Relaxed structures from a DFT study of these cases:
- (dimethylamino)dimethyl(octyl)silane adsorbed on bare TiN(100)
- the reaction SiMe2(nOct)(NMe2) → C12H28NSi* + H* (by C-H scission, with the H going to the surface's N; SiMe2(nOct)(NMe2) = (dimethylamino)dimethyl(octyl)silane) on bare TiN(100)
- the reaction SiMe2(nOct)(NMe2) → SiMe2(nOct)* + NMe2* (SiMe2(nOct)(NMe2) = (dimethylamino)dimethyl(octyl)silane) on bare TiN(100)
- the reaction SiMe2(nOct)(NMe2) → C12H28NSi* + H* (by C-H scission, on the surface's metal atoms; SiMe2(nOct)(NMe2) = (dimethylamino)dimethyl(octyl)silane) on bare TiN(100)

They can include metastable forms and reference structures, such as a clean host or a free molecule. Learned potentials proposed many of the starting structures, and made any amorphous part.

A slab (C12H29N81SiTi80), relaxed in r2SCAN+rVV10 with the first 80 atoms held:
203
Lattice="13.3585 0 0 0 13.3585 0 0 0 30" pbc="T T F"
N 0 0 6
N 6.679 0 6
Ti 4.676 0.668 6
Ti 11.355 0.668 6
N 2.672 1.336 6
N 9.351 1.336 6
Ti 0.668 2.004 6
Ti 7.347 2.004 6
N 5.343 2.672 6
N 12.023 2.672 6
Ti 3.34 3.34 6
Ti 10.019 3.34 6
N 1.336 4.008 6
N 8.015 4.008 6
Ti 6.011 4.676 6
Ti 12.691 4.676 6
N 4.008 5.343 6
N 10.687 5.343 6
Ti 2.004 6.011 6
Ti 8.683 6.011 6
N 0 6.679 6
N 6.679 6.679 6
Ti 4.676 7.347 6
Ti 11.355 7.347 6
N 2.672 8.015 6
N 9.351 8.015 6
Ti 0.668 8.683 6
Ti 7.347 8.683 6
N 5.343 9.351 6
N 12.023 9.351 6
Ti 3.34 10.019 6
Ti 10.019 10.019 6
N 1.336 10.687 6
N 8.015 10.687 6
Ti 6.011 11.355 6
Ti 12.691 11.355 6
N 4.008 12.023 6
N 10.687 12.023 6
Ti 2.004 12.691 6
Ti 8.683 12.691 6
Ti 0 0 8.112
Ti 6.679 0 8.112
N 4.676 0.668 8.112
N 11.355 0.668 8.112
Ti 2.672 1.336 8.112
Ti 9.351 1.336 8.112
N 0.668 2.004 8.112
N 7.347 2.004 8.112
Ti 5.343 2.672 8.112
Ti 12.023 2.672 8.112
N 3.34 3.34 8.112
N 10.019 3.34 8.112
Ti 1.336 4.008 8.112
Ti 8.015 4.008 8.112
N 6.011 4.676 8.112
N 12.691 4.676 8.112
Ti 4.008 5.343 8.112
Ti 10.687 5.343 8.112
N 2.004 6.011 8.112
N 8.683 6.011 8.112
Ti 0 6.679 8.112
Ti 6.679 6.679 8.112
N 4.676 7.347 8.112
N 11.355 7.347 8.112
Ti 2.672 8.015 8.112
Ti 9.351 8.015 8.112
N 0.668 8.683 8.112
N 7.347 8.683 8.112
Ti 5.343 9.351 8.112
Ti 12.023 9.351 8.112
N 3.34 10.019 8.112
N 10.019 10.019 8.112
Ti 1.336 10.687 8.112
Ti 8.015 10.687 8.112
N 6.011 11.355 8.112
N 12.691 11.355 8.112
Ti 4.008 12.023 8.112
Ti 10.687 12.023 8.112
N 2.004 12.691 8.112
N 8.683 12.691 8.112
N 0 -0.001 10.237
N 6.681 0 10.24
Ti 4.679 0.672 10.233
Ti 11.355 0.661 10.228
N 2.671 1.336 10.239
N 9.349 1.334 10.236
Ti 0.665 2.004 10.223
Ti 7.34 2.003 10.227
N 5.342 2.669 10.231
N 12.022 2.672 10.238
Ti 3.345 3.342 10.232
Ti 10.023 3.344 10.219
N 1.337 4.007 10.239
N 8.016 4.009 10.236
Ti 6.004 4.666 10.227
Ti 12.691 4.679 10.222
N 4.008 5.343 10.235
N 10.688 5.345 10.237
Ti 2.009 6.01 10.23
Ti 8.686 6.016 10.224
N 0.001 6.681 10.239
N 6.68 6.681 10.236
Ti 4.672 7.344 10.232
Ti 11.352 7.349 10.226
N 2.673 8.014 10.237
N 9.352 8.02 10.23
Ti 0.675 8.681 10.226
Ti 7.354 8.702 10.229
N 5.344 9.352 10.236
N 12.021 9.352 10.24
Ti 3.339 10.016 10.225
Ti 10.005 10.031 10.243
N 1.334 10.686 10.239
Ti 6.029 11.355 10.242
Ti 12.684 11.356 10.231
N 4.011 12.022 10.242
N 10.685 12.023 10.237
Ti 2 12.689 10.221
Ti 8.679 12.673 10.248
N 8.015 10.688 10.259
Ti 0.001 0 12.234
Ti 6.679 0.006 12.248
Ti 2.667 1.333 12.232
Ti 9.352 1.347 12.222
Ti 5.344 2.672 12.245
Ti 12.022 2.674 12.233
Ti 1.332 4.005 12.233
Ti 8.021 4.014 12.227
Ti 4.01 5.34 12.244
Ti 10.688 5.345 12.234
Ti 6.68 6.673 12.221
Ti 13.357 6.678 12.234
Ti 2.672 8.011 12.241
Ti 9.356 8.011 12.229
Ti 12.03 9.348 12.231
Ti 5.336 9.353 12.23
Ti 1.338 10.687 12.235
Ti 4.003 12.023 12.233
Ti 8.017 10.681 12.339
Ti 10.688 12.029 12.253
N 4.67 0.666 12.389
N 11.356 0.676 12.386
N 0.667 2.004 12.39
N 7.353 2.011 12.372
N 3.334 3.335 12.381
N 10.02 3.342 12.39
N 6.017 4.677 12.377
N 12.691 4.675 12.392
N 2.001 6.007 12.387
N 8.683 6.013 12.395
N 4.68 7.346 12.389
N 11.358 7.348 12.395
N 0.668 8.682 12.394
N 7.339 8.673 12.35
N 3.339 10.019 12.396
N 10.029 10.015 12.382
N 6.002 11.356 12.394
N 12.695 11.354 12.394
N 2.003 12.691 12.391
N 8.682 12.703 12.395
H 8.325 8.241 14.486
H 10.143 12.972 14.526
H 4.718 2.298 14.643
H 6.256 3.184 14.741
H 6.217 9.161 14.72
H 10.839 11.339 14.735
H 6.182 13.346 14.743
H 7.626 1.004 14.825
H 3.453 4.641 14.754
H 5.029 5.442 14.85
H 9.798 9.161 14.899
N 7.99 10.272 14.935
H 2.273 6.959 14.975
H 3.857 7.74 15.056
C 8.743 9.017 15.138
H 5.968 10.888 15.057
C 10.306 12.157 15.237
C 5.462 2.718 15.339
C 6.583 10.021 15.296
C 6.854 0.521 15.436
C 4.23 4.986 15.453
C 3.079 7.254 15.655
Si 8.708 11.544 15.978
H 10.975 12.536 16.014
C 6.056 1.593 16.182
C 4.794 3.784 16.206
H 8.659 8.648 16.167
C 3.638 6.038 16.386
H 2.677 7.994 16.351
H 6.462 9.766 16.359
C 7.484 12.895 16.42
H 5.254 1.106 16.75
H 3.99 3.319 16.79
H 6.72 2.043 16.931
H 5.528 4.144 16.938
H 2.847 5.577 16.988
H 6.692 12.413 17.009
H 4.411 6.358 17.093
H 8.049 0.122 17.162
H 9.97 10.087 17.583
C 9.132 10.784 17.644
H 8.289 10.256 18.097
H 9.422 11.581 18.334

A slab (C12H29N81SiTi80), relaxed in r2SCAN+rVV10 with the first 80 atoms held:
203
Lattice="13.3585 0 0 0 13.3585 0 0 0 30" pbc="T T F"
N 0 0 6
N 6.679 0 6
Ti 4.676 0.668 6
Ti 11.355 0.668 6
N 2.672 1.336 6
N 9.351 1.336 6
Ti 0.668 2.004 6
Ti 7.347 2.004 6
N 5.343 2.672 6
N 12.023 2.672 6
Ti 3.34 3.34 6
Ti 10.019 3.34 6
N 1.336 4.008 6
N 8.015 4.008 6
Ti 6.011 4.676 6
Ti 12.691 4.676 6
N 4.008 5.343 6
N 10.687 5.343 6
Ti 2.004 6.011 6
Ti 8.683 6.011 6
N 0 6.679 6
N 6.679 6.679 6
Ti 4.676 7.347 6
Ti 11.355 7.347 6
N 2.672 8.015 6
N 9.351 8.015 6
Ti 0.668 8.683 6
Ti 7.347 8.683 6
N 5.343 9.351 6
N 12.023 9.351 6
Ti 3.34 10.019 6
Ti 10.019 10.019 6
N 1.336 10.687 6
N 8.015 10.687 6
Ti 6.011 11.355 6
Ti 12.691 11.355 6
N 4.008 12.023 6
N 10.687 12.023 6
Ti 2.004 12.691 6
Ti 8.683 12.691 6
Ti 0 0 8.112
Ti 6.679 0 8.112
N 4.676 0.668 8.112
N 11.355 0.668 8.112
Ti 2.672 1.336 8.112
Ti 9.351 1.336 8.112
N 0.668 2.004 8.112
N 7.347 2.004 8.112
Ti 5.343 2.672 8.112
Ti 12.023 2.672 8.112
N 3.34 3.34 8.112
N 10.019 3.34 8.112
Ti 1.336 4.008 8.112
Ti 8.015 4.008 8.112
N 6.011 4.676 8.112
N 12.691 4.676 8.112
Ti 4.008 5.343 8.112
Ti 10.687 5.343 8.112
N 2.004 6.011 8.112
N 8.683 6.011 8.112
Ti 0 6.679 8.112
Ti 6.679 6.679 8.112
N 4.676 7.347 8.112
N 11.355 7.347 8.112
Ti 2.672 8.015 8.112
Ti 9.351 8.015 8.112
N 0.668 8.683 8.112
N 7.347 8.683 8.112
Ti 5.343 9.351 8.112
Ti 12.023 9.351 8.112
N 3.34 10.019 8.112
N 10.019 10.019 8.112
Ti 1.336 10.687 8.112
Ti 8.015 10.687 8.112
N 6.011 11.355 8.112
N 12.691 11.355 8.112
Ti 4.008 12.023 8.112
Ti 10.687 12.023 8.112
N 2.004 12.691 8.112
N 8.683 12.691 8.112
N 6.679 0 10.236
Ti 4.676 0.668 10.228
Ti 11.354 0.667 10.225
N 2.672 1.336 10.239
N 9.351 1.335 10.237
Ti 0.669 2.007 10.222
Ti 7.348 2.003 10.227
N 5.344 2.672 10.24
N 12.023 2.673 10.239
Ti 3.34 3.341 10.225
Ti 10.018 3.334 10.224
N 1.336 4.009 10.238
N 8.016 4.007 10.239
Ti 6.014 4.675 10.224
Ti 12.693 4.681 10.231
N 4.008 5.344 10.239
N 10.688 5.346 10.24
Ti 2 6.013 10.228
Ti 8.684 6.012 10.226
N 0 6.68 10.237
N 6.681 6.679 10.238
Ti 4.68 7.344 10.224
Ti 11.366 7.362 10.242
N 2.669 8.016 10.235
N 9.353 8.014 10.234
Ti 0.648 8.685 10.244
Ti 7.348 8.683 10.226
N 5.343 9.351 10.237
Ti 3.339 10.021 10.224
Ti 10.035 10.012 10.232
N 1.334 10.685 10.235
N 8.018 10.686 10.237
Ti 12.687 11.337 10.24
Ti 6.006 11.357 10.224
N 4.006 12.024 10.234
N 10.687 12.021 10.234
Ti 2.004 12.69 10.227
Ti 8.683 12.692 10.228
N -0.001 13.355 10.24
N 12.022 9.351 10.255
Ti 0.002 0.005 12.231
Ti 6.679 0.001 12.233
Ti 2.673 1.336 12.235
Ti 9.352 1.336 12.235
Ti 5.343 2.673 12.236
Ti 12.023 2.67 12.235
Ti 1.337 4.005 12.235
Ti 8.016 4.008 12.236
Ti 4.01 5.344 12.234
Ti 10.686 5.337 12.23
Ti 0.008 6.677 12.248
Ti 6.678 6.679 12.236
Ti 2.682 8.018 12.224
Ti 9.345 8.009 12.231
Ti 5.346 9.351 12.233
Ti 1.337 10.686 12.233
Ti 8.008 10.688 12.226
Ti 4.007 12.023 12.232
Ti 10.688 12.026 12.229
Ti 12.012 9.346 12.342
N 4.676 0.67 12.392
N 11.356 0.668 12.393
N 0.669 2.003 12.391
N 7.348 2.005 12.39
N 3.341 3.34 12.391
N 10.02 3.339 12.392
N 6.012 4.675 12.392
N 12.692 4.671 12.395
N 2.012 6.01 12.384
N 8.683 6.008 12.395
N 4.676 7.348 12.393
N 11.35 7.336 12.381
N 0.677 8.684 12.39
N 7.346 8.684 12.396
N 3.342 10.02 12.381
N 10.005 10.022 12.361
N 6.011 11.356 12.385
N 12.691 11.362 12.384
N 2.003 12.692 12.389
N 8.681 12.689 12.387
H 1.173 7.117 14.607
H 9.665 8.843 14.634
H 0.933 10.705 14.589
H 12.817 6.651 14.701
H 10.378 11.012 14.71
H 3.158 11.702 14.83
H 7.313 0.884 14.948
H 10.758 7.473 14.946
N 11.689 9.379 14.872
H 12.083 11.463 14.934
H 5.274 12.883 14.948
H 9.602 13.25 14.913
H 2.902 9.208 15.01
H 5.263 10.371 15.047
H 7.487 11.735 15.018
C 0.284 7.137 15.241
C 10.544 8.51 15.202
C 11.307 10.759 15.232
C 1.068 10.224 15.57
C 7.703 0.361 15.833
C 9.223 0.403 15.803
H 9.597 1.429 15.78
Si 13.152 8.863 15.773
C 2.547 9.893 15.79
C 3.388 11.165 15.764
C 4.895 10.989 15.879
C 5.595 12.343 15.851
C 7.117 12.312 15.879
H 0.49 6.504 16.108
H 10.276 8.574 16.265
H 11.109 10.867 16.308
H 0.78 11.01 16.282
H 3.043 11.83 16.566
H 7.332 0.928 16.695
H 2.687 9.377 16.748
H 5.236 12.945 16.696
H 9.654 13.268 16.679
H 5.146 10.451 16.801
H 7.47 11.79 16.777
C 12.752 8.764 17.604
H 12.081 7.935 17.841
H 12.311 9.682 17.997
H 0.322 8.591 18.157

A slab (C12H29N81SiTi80), relaxed in r2SCAN+rVV10 with the first 80 atoms held:
203
Lattice="13.3585 0 0 0 13.3585 0 0 0 30" pbc="T T F"
N 0 0 6
N 6.679 0 6
Ti 4.676 0.668 6
Ti 11.355 0.668 6
N 2.672 1.336 6
N 9.351 1.336 6
Ti 0.668 2.004 6
Ti 7.347 2.004 6
N 5.343 2.672 6
N 12.023 2.672 6
Ti 3.34 3.34 6
Ti 10.019 3.34 6
N 1.336 4.008 6
N 8.015 4.008 6
Ti 6.011 4.676 6
Ti 12.691 4.676 6
N 4.008 5.343 6
N 10.687 5.343 6
Ti 2.004 6.011 6
Ti 8.683 6.011 6
N 0 6.679 6
N 6.679 6.679 6
Ti 4.676 7.347 6
Ti 11.355 7.347 6
N 2.672 8.015 6
N 9.351 8.015 6
Ti 0.668 8.683 6
Ti 7.347 8.683 6
N 5.343 9.351 6
N 12.023 9.351 6
Ti 3.34 10.019 6
Ti 10.019 10.019 6
N 1.336 10.687 6
N 8.015 10.687 6
Ti 6.011 11.355 6
Ti 12.691 11.355 6
N 4.008 12.023 6
N 10.687 12.023 6
Ti 2.004 12.691 6
Ti 8.683 12.691 6
Ti 0 0 8.112
Ti 6.679 0 8.112
N 4.676 0.668 8.112
N 11.355 0.668 8.112
Ti 2.672 1.336 8.112
Ti 9.351 1.336 8.112
N 0.668 2.004 8.112
N 7.347 2.004 8.112
Ti 5.343 2.672 8.112
Ti 12.023 2.672 8.112
N 3.34 3.34 8.112
N 10.019 3.34 8.112
Ti 1.336 4.008 8.112
Ti 8.015 4.008 8.112
N 6.011 4.676 8.112
N 12.691 4.676 8.112
Ti 4.008 5.343 8.112
Ti 10.687 5.343 8.112
N 2.004 6.011 8.112
N 8.683 6.011 8.112
Ti 0 6.679 8.112
Ti 6.679 6.679 8.112
N 4.676 7.347 8.112
N 11.355 7.347 8.112
Ti 2.672 8.015 8.112
Ti 9.351 8.015 8.112
N 0.668 8.683 8.112
N 7.347 8.683 8.112
Ti 5.343 9.351 8.112
Ti 12.023 9.351 8.112
N 3.34 10.019 8.112
N 10.019 10.019 8.112
Ti 1.336 10.687 8.112
Ti 8.015 10.687 8.112
N 6.011 11.355 8.112
N 12.691 11.355 8.112
Ti 4.008 12.023 8.112
Ti 10.687 12.023 8.112
N 2.004 12.691 8.112
N 8.683 12.691 8.112
N 0.001 0 10.239
N 6.679 0 10.238
Ti 4.678 0.676 10.23
Ti 11.351 0.666 10.227
N 2.673 1.336 10.239
N 9.351 1.337 10.237
Ti 0.67 2 10.223
Ti 7.349 2.008 10.237
N 5.346 2.672 10.239
N 12.024 2.671 10.24
Ti 3.347 3.337 10.228
Ti 10.016 3.34 10.237
N 1.337 4.007 10.24
N 8.017 4.008 10.234
Ti 6.015 4.67 10.232
Ti 12.686 4.682 10.231
N 4.008 5.343 10.241
N 10.687 5.343 10.234
Ti 1.999 6.016 10.23
Ti 8.688 6.008 10.229
N -0.001 6.679 10.234
N 6.679 6.679 10.241
Ti 4.67 7.349 10.229
Ti 11.358 7.343 10.23
N 2.671 8.014 10.237
N 9.351 8.016 10.239
Ti 0.669 8.677 10.231
Ti 7.344 8.684 10.221
N 5.341 9.35 10.239
N 12.023 9.352 10.239
Ti 3.337 10.014 10.229
Ti 10.017 10.022 10.222
N 1.336 10.686 10.24
N 8.014 10.688 10.238
Ti 6.009 11.352 10.225
Ti 12.692 11.358 10.224
N 4.008 12.023 10.241
N 10.687 12.022 10.237
Ti 2.007 12.691 10.224
Ti 8.685 12.694 10.227
Ti 0.001 -0.001 12.235
Ti 2.674 1.335 12.237
Ti 9.351 1.331 12.249
Ti 12.028 2.667 12.232
Ti 1.339 4.003 12.233
Ti 8.018 4.016 12.239
Ti 4.009 5.344 12.234
Ti 10.69 5.349 12.245
Ti 6.678 6.683 12.235
Ti 13.354 6.679 12.245
Ti 2.666 8.014 12.246
Ti 9.349 8.019 12.231
Ti 5.341 9.351 12.237
Ti 12.02 9.354 12.232
Ti 1.335 10.689 12.235
Ti 8.014 10.685 12.234
Ti 4.007 12.022 12.237
Ti 10.689 12.02 12.233
Ti 6.677 13.353 12.231
Ti 5.347 2.674 12.254
N 4.677 0.664 12.391
N 11.357 0.666 12.393
N 0.67 2.002 12.391
N 7.353 2.002 12.383
N 3.339 3.34 12.392
N 10.026 3.337 12.382
N 6.014 4.682 12.39
N 12.695 4.669 12.38
N 2.004 6.005 12.379
N 8.683 6.019 12.378
N 4.675 7.347 12.395
N 11.351 7.353 12.381
N 0.663 8.686 12.381
N 7.346 8.684 12.391
N 3.337 10.02 12.396
N 10.018 10.02 12.391
N 6.01 11.354 12.392
N 12.69 11.354 12.391
N 2.004 12.69 12.391
N 8.681 12.684 12.382
H 8.847 3.936 14.52
H 9.013 0.654 14.592
H 6.015 2.054 14.603
H 11.148 4.876 14.618
H 0.098 5.99 14.647
H 2.379 7.125 14.69
H 9.904 2.146 15.027
H 5.47 3.71 14.986
H 10.331 6.403 15
H 12.682 7.552 14.964
H 1.635 8.686 15.032
H 7.92 5.223 15.272
C 9.425 1.253 15.431
C 5.847 2.775 15.414
C 10.808 5.522 15.446
C 13.114 6.667 15.448
C 8.526 4.337 15.495
C 2.056 7.79 15.504
H 4.025 8.668 15.756
H 10.212 0.632 15.879
H 5.066 2.361 16.058
H 7.3 13.139 16.194
Si 7.467 3.04 16.339
C 9.788 4.739 16.272
C 12.034 5.945 16.252
C 0.96 7.076 16.29
N 8.413 1.584 16.407
C 3.261 8.167 16.354
H 10.279 3.844 16.675
H 12.475 5.056 16.72
H 1.384 6.183 16.766
H 3.716 7.28 16.802
C 7.798 0.393 16.963
H 9.499 5.336 17.144
H 11.711 6.592 17.077
H 0.623 7.725 17.108
H 2.975 8.84 17.166
H 8.55 13.119 17.449
H 7.053 0.658 17.715
C 7.053 3.586 18.078
H 6.502 4.53 18.053
H 6.424 2.863 18.6
H 7.955 3.738 18.674

A slab (C12H29N81SiTi80), relaxed in r2SCAN+rVV10 with the first 80 atoms held:
203
Lattice="13.3585 0 0 0 13.3585 0 0 0 30" pbc="T T F"
N 0 0 6
N 6.679 0 6
Ti 4.676 0.668 6
Ti 11.355 0.668 6
N 2.672 1.336 6
N 9.351 1.336 6
Ti 0.668 2.004 6
Ti 7.347 2.004 6
N 5.343 2.672 6
N 12.023 2.672 6
Ti 3.34 3.34 6
Ti 10.019 3.34 6
N 1.336 4.008 6
N 8.015 4.008 6
Ti 6.011 4.676 6
Ti 12.691 4.676 6
N 4.008 5.343 6
N 10.687 5.343 6
Ti 2.004 6.011 6
Ti 8.683 6.011 6
N 0 6.679 6
N 6.679 6.679 6
Ti 4.676 7.347 6
Ti 11.355 7.347 6
N 2.672 8.015 6
N 9.351 8.015 6
Ti 0.668 8.683 6
Ti 7.347 8.683 6
N 5.343 9.351 6
N 12.023 9.351 6
Ti 3.34 10.019 6
Ti 10.019 10.019 6
N 1.336 10.687 6
N 8.015 10.687 6
Ti 6.011 11.355 6
Ti 12.691 11.355 6
N 4.008 12.023 6
N 10.687 12.023 6
Ti 2.004 12.691 6
Ti 8.683 12.691 6
Ti 0 0 8.112
Ti 6.679 0 8.112
N 4.676 0.668 8.112
N 11.355 0.668 8.112
Ti 2.672 1.336 8.112
Ti 9.351 1.336 8.112
N 0.668 2.004 8.112
N 7.347 2.004 8.112
Ti 5.343 2.672 8.112
Ti 12.023 2.672 8.112
N 3.34 3.34 8.112
N 10.019 3.34 8.112
Ti 1.336 4.008 8.112
Ti 8.015 4.008 8.112
N 6.011 4.676 8.112
N 12.691 4.676 8.112
Ti 4.008 5.343 8.112
Ti 10.687 5.343 8.112
N 2.004 6.011 8.112
N 8.683 6.011 8.112
Ti 0 6.679 8.112
Ti 6.679 6.679 8.112
N 4.676 7.347 8.112
N 11.355 7.347 8.112
Ti 2.672 8.015 8.112
Ti 9.351 8.015 8.112
N 0.668 8.683 8.112
N 7.347 8.683 8.112
Ti 5.343 9.351 8.112
Ti 12.023 9.351 8.112
N 3.34 10.019 8.112
N 10.019 10.019 8.112
Ti 1.336 10.687 8.112
Ti 8.015 10.687 8.112
N 6.011 11.355 8.112
N 12.691 11.355 8.112
Ti 4.008 12.023 8.112
Ti 10.687 12.023 8.112
N 2.004 12.691 8.112
N 8.683 12.691 8.112
N 0.001 0 10.238
N 6.68 0.004 10.235
Ti 4.681 0.677 10.235
Ti 11.357 0.666 10.224
N 2.673 1.336 10.239
N 9.349 1.336 10.237
Ti 0.67 2.002 10.221
Ti 7.344 2.024 10.247
N 5.343 2.674 10.233
N 12.019 2.672 10.237
Ti 3.346 3.34 10.228
Ti 10.001 3.344 10.233
N 1.337 4.007 10.239
Ti 6.028 4.662 10.245
Ti 12.69 4.675 10.222
N 4.011 5.344 10.237
N 10.686 5.343 10.236
Ti 1.999 6.014 10.222
Ti 8.678 5.994 10.236
N 6.68 6.677 10.238
N 13.357 6.68 10.238
Ti 4.677 7.348 10.226
Ti 11.355 7.347 10.225
N 2.672 8.015 10.236
N 9.351 8.012 10.239
Ti 0.668 8.684 10.225
Ti 7.349 8.684 10.226
N 5.344 9.35 10.236
N 12.023 9.351 10.239
Ti 3.34 10.017 10.226
Ti 10.021 10.022 10.224
N 1.336 10.687 10.239
N 8.015 10.687 10.236
Ti 6.009 11.353 10.225
Ti 12.691 11.355 10.225
N 4.007 12.025 10.239
N 10.686 12.024 10.239
Ti 2.003 12.69 10.225
Ti 8.679 12.691 10.226
N 8.016 4.007 10.259
Ti 13.357 -0.001 12.235
Ti 2.665 1.335 12.234
Ti 9.354 1.329 12.229
Ti 12.027 2.669 12.228
Ti 1.334 4.008 12.233
Ti 10.694 5.344 12.228
Ti 3.997 5.352 12.226
Ti 0.001 6.68 12.235
Ti 6.679 6.681 12.232
Ti 2.671 8.018 12.232
Ti 9.355 8.021 12.23
Ti 5.344 9.352 12.233
Ti 12.024 9.351 12.236
Ti 1.335 10.687 12.236
Ti 8.015 10.686 12.232
Ti 4.005 12.021 12.234
Ti 10.688 12.021 12.235
Ti 6.677 13.355 12.231
Ti 5.335 2.679 12.253
N 4.669 0.664 12.391
N 11.355 0.667 12.395
N 0.668 2.003 12.391
N 7.345 1.993 12.394
N 3.331 3.344 12.381
N 10.03 3.332 12.367
Ti 8.023 3.996 12.351
N 6.005 4.689 12.387
N 12.691 4.674 12.393
N 2.002 6.012 12.387
N 8.693 6.018 12.376
N 11.356 7.348 12.392
N 4.673 7.35 12.385
N 0.668 8.684 12.393
N 7.349 8.682 12.393
N 3.34 10.021 12.392
N 10.02 10.019 12.392
N 6.012 11.354 12.385
N 12.691 11.354 12.391
N 2.002 12.69 12.391
N 8.682 12.688 12.387
H 5.139 2.031 14.501
H 5.225 3.816 14.575
H 6.135 0.17 14.716
H 8.502 0.898 14.719
H 8.182 6.166 14.748
H 10.129 4.785 14.833
N 8.145 4.064 14.905
H 9.995 3.036 15.025
H 6.577 5.475 15.044
H 5.237 7.138 14.966
H 6.473 9.322 14.981
H 5.138 11.422 15.038
H 7.675 11.61 14.97
C 5.409 2.891 15.128
H 2.737 7.008 15.064
H 3.962 9.253 15.109
C 9.556 3.988 15.321
C 7.635 5.394 15.295
C 6.728 0.068 15.639
C 7.891 1.068 15.612
Si 7.175 2.805 15.743
H 3.475 5.601 15.821
C 7.06 11.95 15.815
C 3.362 6.686 15.904
C 4.707 7.397 15.89
C 4.586 8.912 15.948
C 5.931 9.63 15.889
C 5.769 11.142 15.893
H 4.698 2.871 15.958
H 6.021 0.347 16.434
H 9.67 4.127 16.405
H 7.754 5.582 16.37
H 8.547 0.9 16.474
H 5.328 7.045 16.723
H 6.558 9.315 16.733
H 7.663 11.799 16.718
H 2.81 6.896 16.823
H 5.214 11.443 16.79
H 4.053 9.208 16.86
C 7.124 3.202 17.578
H 6.53 4.091 17.798
H 8.115 3.339 18.017
H 6.654 2.364 18.101
